DFT results

Crystal & Symmetry & Method & Density [g/cm³] & E$_{compound}$ − E$_{competing}$ phases [meV per atom] & Cohesive energy (E$_{coh}$) [eV atom⁻¹] & DOS at the Fermi level [per eV per atom] \\
\hline
Fe$_2$CoPd & Fm$\bar{3}$m, #225 & DFT-r2SCAN & 8.97 & 169 & 4.55 & 1.28 \\
LuScPt2 & Cmcm & DFT-PBE & 13.21 & 30 & 6.05 & 0.59 \\